DFT results

Task: estimate the BEEF-vdW result for the (11-20) surface of Al4P2AsSb (P3m1) (10.0 Å film).
Answer: ionisation energy 5.22 eV

Q: What does sX-LDA give for the (112̄0) surface plane of ordered Mg₀.₅Hg₀.₅I (R3̄m) (10.2 Å film)?
A: The ionisation energy is 5.66 eV.

Task: estimate the GGA-PBEsol result for the (100) surface plane of LiCaAs (P4/nmm) (10.5 Å film) (remark: doubtful: the cell, or its vacuum, may be too small for this result).
Answer: ionisation energy 2.88 eV

Task: estimate the HSEsol result for the (010) surface plane of lithium monophosphide (LiP) (P2₁/c) (4.9 Å film).
Answer: ionisation energy 4.44 eV

Task: estimate the r²SCAN result for the (010) surface plane of In₂AlP₃ (Cm) (12.2 Å film).
Answer: ionisation energy 5.61 eV

Q: What does HSE give for the (100) surface plane of magnesium acetylide (MgC₂) (P4₂/mnm) (15.7 Å film)?
A: The ionisation energy is 7.08 eV.

Q: What does GGA-PBEsol give for the (100) surface of inverse trirutile Cr2WO6 (P42/mnm) (9.1 Å film) (remark: not the ground state)?
A: The ionisation energy is 5.45 eV.

Q: What does r2SCAN+D3(BJ) give for a freestanding sheet of platinum ditelluride (PtTe₂) (C2/m) (1 layer)?
A: The ionisation energy is 4.88 eV.

Task: estimate the PBEsol+D3 result for the (100) surface plane of CdIn₂GeAs₄ (I4̄2m) (9.0 Å film).
Answer: ionisation energy 4.82 eV

Task: estimate the PBEsol+D3(BJ) result for the (100) surface plane of silver chloride (AgCl) (P4₂/mnm) (3.5 Å film).
Answer: ionisation energy 5.54 eV
Measurements on AgCl (Fm-3m) find an ionisation energy of 7.55 eV (UPS).

Task: estimate the r²SCAN result for a freestanding sheet of ordered In₀.₅Al₀.₅Cl₃.
Answer: ionisation energy 8.35 eV

Task: estimate the mTASK result for the (001) surface of PbF3 (Fm-3m) (18.0 Å film).
Answer: ionisation energy 8.49 eV

Task: estimate the HSE12 result for the (110) surface plane of ordered Mg₀.₅Hg₀.₅Se (I4̄2d) (8.5 Å film).
Answer: ionisation energy 6.57 eV

Q: What does HSE give for the (110) surface plane of Ba₂TbSbO₆ (Fm3̄m) (6.0 Å film)?
A: The ionisation energy is 5.78 eV.

Q: What does HSE give for the (010) surface plane of ordered Mg₀.₅Zn₀.₅S (Pnma) (5.5 Å film)?
A: The ionisation energy is 6.27 eV.

Q: What does HISS+SOC give for a freestanding sheet of PbBi₂S₄ (R3̄m) (1 layer)?
A: The ionisation energy is 6.92 eV.

Task: estimate the GGA-PBEsol result for the (112̄0) surface plane of Cd₃Hg₂STe₄ (R3m) (4.5 Å film).
Answer: ionisation energy 5.31 eV

Q: What does HSE give for the (110) surface of Rb2TeO2F4 (C2/m) (15.6 Å film)?
A: The ionisation energy is 6.91 eV.

Q: What does r2SCAN+rVV10 give for Cl on the Br site (next to 1 Ca and 2 Pb) in a sheet of Ca₂PbBr₆ (1 in 18)?
A: The ionisation energy is 7.42 eV.

Q: What does r²SCAN give for the (010) surface plane of Cs₂Cd₂OSe₂ (C2/m) (8.7 Å film)?
A: The ionisation energy is 4.49 eV.

Q: What does HSE03 give for the (100) surface of Rb2VF2Br4 (I4/mmm) (11.2 Å film)?
A: The ionisation energy is 6.97 eV.

Q: What does LDA give for the (010) surface plane of Hg₂Zn₃Se₄Te (R3m) (8.4 Å film)?
A: The ionisation energy is 5.63 eV.

Q: What does HSE give for the (001) surface plane of zirconium tetrafluoride (ZrF₄) (P2₁/c) (3.8 Å film)?
A: The ionisation energy is 11.94 eV.

Q: What does r2SCAN+rVV10 give for the (010) surface of La2MnNiO6 (P21/c) (10.8 Å film)?
A: The ionisation energy is 5.47 eV.